According to ωB97M-V/SMD//B3LYP-D4, the aqueous cleavage of the Si-O bond of Si(CH3)2(OH)-OSi(OH)3 (a cluster model of a low-k organosilicate) by water (3 further explicit waters, in pure water, associative path) (remark: this method missed its lab check; in ωB97M-V/SMD it lies below a neighboring minimum, so is no barrier from that side) has a Gibbs activation energy ΔG‡ of TS1 measured from the separate reactants (2 H transfers with formation of the Si-O bond, 25 °C) of 117.5 kJ/mol and a ΔG of TS2 vs. separated reactants (H transfer, 25 °C) of 114.5 kJ/mol.
At the HSE06 level, the nitrogen–vacancy centre (V_C–N_C) in cubic diamond (carbon) (charge -2, spin 1/2, about Cs symmetry, nucleus: C with 4 C at 1.54 to 1.56 Å, 2.46 Å from the atom with the most spin, mean of 2 alike) shows a smallest-magnitude principal value of the ¹³C hyperfine tensor of 22.7 MHz, an intermediate-magnitude principal value of the ¹³C hyperfine tensor of 22.7 MHz, a principal ¹³C hyperfine coupling constant of largest magnitude of 31.9 MHz and a core polarisation term of the ¹³C isotropic HFCC of -2.68 MHz.
At the PBEsol level, O-site F in monoclinic zirconia (P21/c) (threefold O site, charge +1) shows a F self-force constant along the softest principal axis of 2.6 eV/Å², a middle eigenvalue of the on-site force-constant matrix of F of 7.8 eV/Å² and a F self-force constant along the stiffest principal axis of 14.4 eV/Å².
According to r2SCAN+rVV10, a 4-atom Ta cluster on monolayer 1T-HfS2 (lowest flat-lying form) (remark: the flat form isn't level) has a min. d(Ta–Ta), intracluster of 2.56 angstrom, a shortest distance to a surface S atom of 2.36 angstrom, a cluster charge by Bader (QTAIM) partitioning of 2.63 e, a net spin magnetization of the cluster by Hirshfeld partitioning of 0.1 μB and an E_adh (vs. isolated cluster at its as-adsorbed geometry, positive if bound) of 9.35 eV.
According to r2SCAN+rVV10, the reaction Si-C + HF → Si-F + H-C of one molecule with one Si-C bond in amorphous SiC:H with a hydrogen content of 42 at.% (simulation cell Si40C44H60) (at one 1.9 Å bond picked for a low transition state, with the attacked Si bonded to 4 C, and the leaving C to 4 Si at angles of 84°, 104° and 136° to the bond) (remark: this method missed its lab check on reaction energies; the glass is a bond-switching model) has a reaction free energy ΔG (T = 25 °C, p = 1 bar for each gas) of -0.61 eV, a reaction free energy ΔG (T = 400 °C, p = 1 bar for each gas) of -0.01 eV and a reaction free energy ΔG (T = 900 °C, p = 1 bar for each gas) of 0.77 eV.
At the ωB97M-V//ωB97X-D3(BJ) level, the gas-phase conversion of TaF5 to Ta(OOH)F4 via protonolysis by H2O2 with release of HF shows a κ_Eckart (highest TS, 100 °C) of 1, a κ_Eckart (highest TS, 200 °C) of 1, a κ_Eckart (highest TS, 300 °C) of 1 and a κ_Eckart (highest TS, 400 °C) of 1.
At the r2SCAN ΔSCF on r2SCAN+rVV10 geometries level, a surface Zn atom (bonded to 4 O; 1.3 Å below the adsorbate-free surface's top heavy atom; one of 3 alike) beside reacted GaMe3 (split into C2H6Ga (on O) and CH3 (on Zn)) on hydroxylated (0001) surface of wurtzite ZnO with 5.6 bridging OH groups per nm² (coverage 0.92 per nm²) (remark: its lab check passed, but had no case like this; the slab has an unscreened polarization field; other products may be lower) shows a final-state contribution to the Zn 2p3/2 core-level shift relative to the substrate peak of 0.18 eV.
According to r²SCAN, an O atom (bonded to 2 Ga and 1 Zn; 2.77 Å from the defect) at an O vacancy holding one H (charge -1; as H on metal; the missing O was bonded to 2 Ga and 1 Zn; nearest metals Zn at 1.7 Å, Ga at 1.8 Å, Ga at 2.6 Å, Zn at 2.9 Å and In at 3.2 Å) in amorphous 2:1:2 indium-gallium-zinc oxide (remark: such values missed their lab check; a learned potential made the glass; it may ionize in a larger cell; metals trap two of the electrons, and in HSE06 such forms are almost never as stable as charge +1; includes a lasting rearrangement of the glass) has a ¹⁷O quadrupolar coupling constant C_Q of 4.73 MHz and an EFG asymmetry parameter η of 0.83.
At the LAK on r2SCAN geometries level, a Ga atom (with a share of the trapped electrons; neighbours O at 1.88, 1.96, 1.97 and 2.18 Å; nearest metal Ga at 2.41 Å; 3.43 Å from the defect) at interstitial H (charge -1; as a hydroxyl; nearest metals Ga at 2.2 Å, Ga at 2.7 Å, Ga at 3.0 Å, Ga at 3.2 Å and Ga at 3.3 Å) in amorphous Ga2O3 (remark: such values missed their lab check; a learned potential made the glass; metals trap two of the electrons, and in HSE06 such forms are almost never as stable as charge +1; includes a lasting rearrangement of the glass) shows a nuclear quadrupole coupling constant C_Q of ⁷¹Ga of -28.0 MHz and an EFG asymmetry parameter η of 0.38.
According to r²SCAN, H at an interstitial site in zinc-blende gallium arsenide (F-43m) (charge +1) (remark: such values missed their lab check, which had only other elements; one k-point can split like atoms by about 0.3 eV) has a Ga 2p binding energy shift relative to defect-free bulk in the initial-state approximation (single atom 1.9 Å from the defect centre) of 0.70 eV, an initial-state contribution to the Ga 2p XPS binding-energy shift from the pristine crystal, averaged over 3 atoms 3.2 Å from the defect centre of 0.26 eV and an initial-state contribution to the Ga 2p XPS binding-energy shift from the pristine crystal, averaged over 4 atoms 4.2 Å from the defect centre of 0.27 eV.
At the rev-vdW-DF2//r2SCAN+rVV10 level, the reaction NH3(g) + H* → NH2* + H2(g) (exchange with a surface group; the molecule's H atom bonds to the surface group's H atom, and the rest of the molecule stays on the surface) at a surface Ga atom on otherwise clean GaN(11-20) (1.14 nm² cell) (remark: not checked against measurements) shows an adsorption energy prior to reaction, negative for binding of -1.76 eV, an energy of the separated products relative to the separated reactants of -0.13 eV, a reaction energy from separated reactants to adsorbed products, before desorption of -0.15 eV and a desorption energy of the gas-phase product of 0.01 eV.
According to r2SCAN+rVV10//rev-vdW-DF2, the reaction cyclo[CH(SiCl3)CHCHCHCH]* → (Cp)* + SiCl3* on Si-terminated C54-TiSi2(111) (remark: not checked against measurements; the surface itself rearranges) has a ΔE_rxn (species adsorbed separately) of -0.51 eV.
At the B2GP-PLYP-D3(BJ)//ωB97X-D3(BJ) level, the gas-phase dissociative ionization e⁻ + WOCl4(SMe2) → WOCl4 + Me2S⁺ + 2 e⁻ (remark: not checked against measurements) shows a thermodynamic threshold energy at 0 K of 9.40 eV.
At the HSE06 level, O vacancy in amorphous In–Ga–Zn–O with a cation ratio In:Ga:Zn of 3:1:2 (mean over 4 sites with 1 In + 1 Ga + 2 Zn around the O site, Fermi level at the conduction band minimum, against ½O2) (remark: a learned potential made the glass; not checked against measurements) shows a defect formation energy, q = +2 of 3.14 eV.
At the r2SCAN+rVV10 level, one H2 molecule in a-InGaZnO4 (at one cell's lowest site, centred 2.14 Å from the nearest atom of the undisturbed glass, closest contact H to O 1.84 Å, at rest) (remark: a learned potential made the glass; for the intact gas, which may also react with the glass; the energy may include a settling of the glass) shows a largest harmonic wavenumber of the guest species with the host immobilized of 3990 cm-1, a 2nd largest harmonic wavenumber of the guest species with the host immobilized of 770 cm-1, a 3rd highest harmonic eigenfrequency of the guest with the glass immobilised of 630 cm-1, a 4th highest harmonic eigenfrequency of the guest with the glass immobilised of 600 cm-1, a 5th highest harmonic eigenfrequency of the guest with the glass immobilised of 550 cm-1 and a 6th highest harmonic eigenfrequency of the guest with the glass immobilised of 440 cm-1.
According to ωB97M-V//ωB97X-D3(BJ), the reaction Ni(OAc)2(g) → Ni(OAc)(g) + OAc(g) (remark: not checked against measurements; a ground state's spin is unsure) has a bond strength (BDE, 0 K) of 4.21 eV.
According to rev-vdW-DF2, the reaction Ru(CH3)Cp(CO)* → Ru(CH3)(CO)* + (Cp)* on Ru(0001) (remark: DFT didn't follow the whole path) has a Ru-C bond length in the transition state (breaking bond) of 2.16 angstrom, a magnitude of the imaginary frequency at the transition state in the rigid-slab approximation of 27 cm-1, a Bader charge on the adsorbate in the transition state (net) of -0.59 e and a zero-point energy contribution to the forward activation barrier of -0.05 eV.
At the r2SCAN ΔSCF on r2SCAN+rVV10 geometries level, a C atom (bonded to 3 H and Ga; C-Ga 1.99 Å) of intact adsorbed GaMe3 on bare monoclinic HfO2(-111) (coverage 0.76 per nm²) (remark: not checked against measurements) shows a chemical shift ΔEb of the C 1s core level relative to C with 3 H and one Ga as bonded neighbours in an isolated Ga(CH3)3 molecule of -1.01 eV, an initial-state part of the C 1s shift (relative to C bonded to 3 H and Ga in gaseous GaMe3) of 0.26 eV and a final-state (screening) part of the C 1s shift (relative to C bonded to 3 H and Ga in gaseous GaMe3) of -1.27 eV.
At the r²SCAN level, an O atom (bonded to 2 In and 1 Ga; 2.76 Å from the defect) at an O vacancy (charge 0; the missing O was bonded to 2 In and 1 Ga; nearest metals In at 1.5 Å, In at 1.8 Å, Ga at 1.9 Å, Ga at 3.5 Å and In at 3.6 Å) in amorphous oxide of In and Ga in the atomic ratio 2:1 (remark: not checked against measurements; a learned potential made the glass; with the core hole its sign may differ) shows a ΔEB(O 1s, initial state) with respect to the pristine-film O average of -0.85 eV and an initial-state O 1s core-level shift (CLS) from the same atom's binding energy in the pristine structure of -0.22 eV.
At the DD-PBE0 on HSE06 geometries level, the B–vacancy pair (V_Si–B_Si) in c-silicon (charge -1, spin 1, about C3v symmetry, nucleus: Si with 3 Si at 2.36 to 2.37 Å, with the most spin, mean of 3 alike) shows a Voronoi atomic spin population ρ of 0.363 electrons.
At the transition-state theory on RPBE with r2SCAN+rVV10's prefactor level, Cu/Ir(100) (single adatom) (remark: the same calculation in r2SCAN+rVV10 missed its lab check on barriers) shows a single-path hopping rate in the most favourable direction at 25 °C of 430 s⁻¹, a single-path hopping rate in the most favourable direction at 100 °C of 42000 s⁻¹, a single-path hopping rate in the most favourable direction at 250 °C of 7.9e+06 s⁻¹ and a single-path hopping rate in the most favourable direction at 400 °C of 1.4e+08 s⁻¹.
At the PW6B95-D3(BJ)//ωB97X-D3(BJ) level, the product complex of the gas-phase protolysis MoH2Cp2 + N2H4 → MoH(NH2NH)Cp2 + H2 (singlet) (remark: not checked against measurements) shows a ΔH(298 K) relative to separated reactants of 155.5 kJ/mol.
At the r²SCAN level, Cu2LaSi2 (I4/mmm) (r2SCAN structure) shows a Fermi velocity averaged over the Fermi surface of 7.83 ×10⁵ m/s.
According to ωB97M-V//r2SCAN+rVV10, the reaction O-[C4H12NSi]* + Hf(NMe2)4 → O-Hf(NMe2)3* + [C4H12NSi]NMe2 (Hf(NMe2)4 = tetrakis(dimethylamido)hafnium) at a full inhibitor layer of bis(dimethylamino)dimethylsilane (bound by SiMe2(NMe2)2 + H* → SiC4H12N* + C2H7N; 1.8 per nm²), less one molecule per cell, on amorphous Al2O3 surface bearing 7.2 OH groups per nm² (1.11 nm² cell) (remark: not checked against measurements; from a constrained structure, not a true saddle; one patch of a glass that a learned potential made; the slab has a lower form) has a transition-state energy referenced to the reactants at infinite separation of -0.19 eV.